DFT results

With r²SCAN, we obtain for BaCoRuP2 [I-4m2] a K0 of 101 GPa.
Calculations on BaHgS₂ [Pmc2₁] with r2SCAN+rVV10 yield an effective mass of electrons of 0.39 m₀.
Calculations on SrY2GeN4 [Cmcm] with r²SCAN yield a ΔHf of -1.3 eV/atom.
Calculations on Ca2Ni2GeSi [P4mm] with r²SCAN yield a mean atoms-in-molecules (AIM) basin volume for Ca of 14.8 Å³, a mean atoms-in-molecules (AIM) basin volume for Ni of 14.8 Å³, a mean atoms-in-molecules (AIM) basin volume for Ge of 27.4 Å³ and a mean atoms-in-molecules (AIM) basin volume for Si of 25.7 Å³.
Calculations on BaLaAgTe3 [Cmcm] with r2SCAN+rVV10 yield an average Bader charge of Ag of 0.00 e, an average Bader charge of Ba of 1.43 e, an average Bader charge of La of 1.73 e and an average Bader charge of Te of -1.05 e.
With r2SCAN+rVV10, we obtain for the 189Os Mössbauer effect in OsSe₂Cl₁₂ [Fdd2] an Os isomer shift relative to a ¹⁸⁹Ir source of 0.91 mm/s.
With r²SCAN, we obtain for Mg₂Pd₉Ag [P4/mmm] a resistivity × MFP, worst axis of 10.7 ×10⁻¹⁶ Ω m².
Calculations on ordered Mg₀.₅Zn₁.₅Cu [P6₃/mmc] with r²SCAN yield an interband ε2 at 0.5 eV of 27, an interband ε2 at 0.75 eV of 29, an interband ε2 at 1 eV of 49, an interband ε2 at 1.25 eV of 47, an interband ε2 at 1.5 eV of 29 and an interband ε2 at 2 eV of 18.
With r²SCAN, we obtain for TaNb6W5 [Immm] a density of states at the Fermi energy of 0.82 per eV per atom.
With r²SCAN, we obtain for Sc₂PdAl [P4/mmm] an interband ε2 at 3 eV of 9.3 and an interband ε2 at 5 eV of 11.
Calculations on Co₂As₂O₇ [Cm] with r2SCAN+U yield a ΔHf of -1.4 eV/atom.
Calculations on Sr3RhCmO6 [R-3c] with r²SCAN yield a splitting between the top valence band and the next same-spin band of 0.19 eV.
Calculations on PdCr2Se4 [Fd-3m] with r²SCAN yield a calculated energy gap of 0.0 eV.
Calculations on Ba2LaRu3O12 [C2/m] with r²SCAN yield an atomic volume of 14 Å^3/atom.
With r2SCAN+rVV10, we obtain for BaCoP [P4/nmm] a d ln μ/d ln V of the magnetic moment μ of 0.80 and a bulk modulus B of 31.9 GPa.
With r²SCAN, we obtain for Ho₂Ni₂In [P4/mbm] a N_5d(EF) of Ho in states/(eV·Ho atom) of 0.53, a N_3d(EF) of Ni in states/(eV·Ni atom) of 0.41, a N_5s(EF) of In in states/(eV·In atom) of 0.031 and a N_5p(EF) of In in states/(eV·In atom) of 0.59.